Simulation summary

| crystal | space group | functional | permittivity at 633 nm (ε1) | permittivity at 633 nm (ε2) |
|---|---|---|---|---|
| Ca₂PdCu | Fm3̄m | DFT (r2SCAN) | -13 | 8.1 |
| Pd₁₂Cu₃Au | P4/mmm | DFT (r2SCAN) | -13 | 18 |
| Ti₃TaCo₂ | P4/mmm | DFT (r2SCAN) | 3.3 | 22 |
| Y₆RhZn₅ | Cmmm | DFT (r2SCAN) | 0.35 | 13 |
| Sc5Sn2Ge2 | Cmce | DFT (r2SCAN) | 4.3 | 16 |
| Ti₈RhPd₃ | P4/mmm | DFT (r2SCAN) | -4.2 | 30 |
| NbVB | I4/mmm | DFT (r2SCAN) | 2.2 | 25 |
| SrMg₂ZnGa | I4mm | DFT (r2SCAN) | -13 | 17 |
| TiNb₂Ir₉ | P4/mmm | DFT (r2SCAN) | 24 | 42 |
| Sr2Cu3AuAl4 | P-4m2 | DFT (r2SCAN) | -13 | 13 |
| AgPd2Se3 | P-3m1 | DFT (r2SCAN) | 4.9 | 27 |
| TbPtGa | Pnma | DFT (r2SCAN) | -2.7 | 13 |
| Co₂Ni₃Ir | Cmmm | DFT (r2SCAN) | -9.8 | 29 |
| ZrMo₂B₄ | Immm | DFT (r2SCAN) | -4.7 | 25 |
| δ-YH₂ | - | DFT (r2SCAN) | 4.1 | 0.67 |
| SrAuAl | P6̄m2 | DFT (r2SCAN) | -12 | 9.4 |